Calculated properties

## WSeTe (P6_3mc), atomically thin sheet, 1 layer
rVV10 results
nearest-neighbor distance averaged over all atoms: 2.644 Å
thickness between the outermost atoms: 3.532 Å
length of lattice vector a: 3.469 Å

## Au4Cu (R-3m), (10-11) face, 10.1 Å film
PBE results
nearest-neighbor distance averaged over all atoms: 2.730 Å
separation of the film's two opposite outermost atomic planes: 9.238 Å
minimum distance between any two atoms: 2.609 Å

## α-NaAlO2 (R-3m), (11-20) surface, 4.3 Å film
PBEsol results
nearest-neighbor distance averaged over all atoms: 1.947 Å
separation of the film's two opposite outermost atomic planes: 3.438 Å
minimum distance between any two atoms: 1.748 Å

## In4GaTe5 (C2/m), (100) surface, 12.4 Å film
PBEsol results
nearest-neighbor distance averaged over all atoms: 2.941 Å
separation of the film's two opposite outermost atomic planes: 11.37 Å
minimum distance between any two atoms: 2.781 Å

## Ta2Nb2BC (P-3m1), (10-10) face, 10.8 Å film
LDA results
nearest-neighbor distance averaged over all atoms: 2.167 Å
separation of the film's two opposite outermost atomic planes: 9.339 Å
minimum distance between any two atoms: 2.087 Å

## WSnS2Te2 (Imm2), (110) face, 10.7 Å film
PBEsol results
nearest-neighbor distance averaged over all atoms: 2.513 Å
separation of the film's two opposite outermost atomic planes: 8.866 Å
minimum distance between any two atoms: 2.253 Å

## PdFe (R-3m), (11-20) surface, 8.1 Å film
PBE results
nearest-neighbor distance averaged over all atoms: 2.570 Å
separation of the film's two opposite outermost atomic planes: 6.827 Å
minimum distance between any two atoms: 2.453 Å

## GeS (R3m), (11-20) surface, 7.5 Å film
PBEsol results
nearest-neighbor distance averaged over all atoms: 2.429 Å
separation of the film's two opposite outermost atomic planes: 5.645 Å
minimum distance between any two atoms: 2.398 Å